Calculated properties

GGA-PBEsol predicts that SrCaY4O8 (F-43m) has a mean electron mass of 0.44 m_e.
rVV10 gives C18H10S4 (P-1, No. 2) (remark: doubtful: the cell isn't fully relaxed) a mean electron mass of 0.70 m_e.
PBEsol+D3(BJ) predicts that SO2 (Aea2) (at 1.5 GPa) has a mean electron mass of 2.38 m_e.
r2SCAN+D3(BJ) gives Hf2SnSSe5 (P3m1) (+2% biaxial strain in the (0001) plane, other dimensions held) a mean electron mass of 0.48 m_e.
GGA-PBEsol gives As2O8PbTi (P-3, No. 147) (remark: doubtful) a mean electron mass of 2.28 m_e.
r²SCAN gives chalcopyrite silver gallium disulfide (I-42d, No. 122) ((110)-plane biaxial strain: -1.6%) a mean electron mass of 0.18 m_e.
HSE06+D3(BJ) predicts that C10H8Cl2CuI2N2 (P-1, No. 2) (+1.5% [100] uniaxial strain) (remark: doubtful) has a mean electron mass of 2.96 m_e.
HSE06 predicts that NaSrHgBi (F-43m) has a mean electron mass of 0.17 m_e.
rVV10 gives C6H6N2OSe2 (P21, No. 4) (remark: doubtful) a mean electron mass of 4.53 m_e.
r2SCAN+D3(BJ) predicts that C16H14IN3Te2 (P1, No. 1) has a mean electron mass of 3.42 m_e.
LDA predicts that C7H4F2Se (P21/m, No. 11) (external pressure of 0.5 GPa) has a mean electron mass of 1.48 m_e.
r²SCAN gives Al2As2InSb (Cm, No. 8) (at the lattice parameters of InAl2P2Sb) (remark: doubtful) a mean electron mass of 0.33 m_e.
PBEsol+D3 gives F4La2Se2Sr (I4/mmm, No. 139) a mean electron mass of 0.52 m_e.
HSE06+D3 gives C2H6Zn (P21/c, No. 14) (external pressure of 2 GPa) a mean electron mass of 0.95 m_e.
GLLB-SC gives BaSn2Te3 (P-3m1, No. 164) (P3m1 configuration, 33% heteroatomic pairs) a mean electron mass of 0.28 m_e.
PBEsol+D3(BJ) predicts that In5As3S3 (Pmm2) (remark: doubtful: the gap is so narrow that the bands may be inverted) has a mean electron mass of 0.06 m_e.
r²SCAN predicts that La3LuO9Sc2 (P3m1, No. 156) ((0001)-plane biaxial strain: -3%) has a mean electron mass of 1.71 m_e.
HSE06+D3 gives α-N (Pa-3) (at 2 GPa) (remark: doubtful: the pseudopotential, basis or grid may have caused an error) a mean electron mass of 1.26 m_e.
HSE12s gives ordered Cs0.5Na0.5Br (P4/nmm, No. 129) (at the lattice parameters of CsAgBr2) a mean electron mass of 0.36 m_e.
r²SCAN predicts that ordered Ba0.25Sr0.75Se0.25Te0.75 (Amm2, No. 38) (+2% biaxial strain parallel to (010), zero out-of-plane strain) (remark: doubtful) has a mean electron mass of 0.39 m_e.
HSE06 gives 6H-carborundum (P63mc, No. 186) ([11-20], [1-100] shear strain component = +5.4%) (remark: doubtful: the result may have an error that comes from the set-up or the analysis) a mean electron mass of 0.40 m_e. Experimentally, unstrained SiC (6H, P63mc) has an electron mass of 0.69 m_e.
GGA-PBEsol gives Br4Na2Zn (Cmmm, No. 65) (+2% biaxial strain parallel to (001), zero out-of-plane strain) a mean electron mass of 0.37 m_e.
HSE06 gives Au2BiK4P (Amm2, No. 38) (+2% [100] uniaxial strain) a mean electron mass of 0.40 m_e.
r²SCAN gives Ga2SiSe (I-42d) a mean electron mass of 0.19 m_e.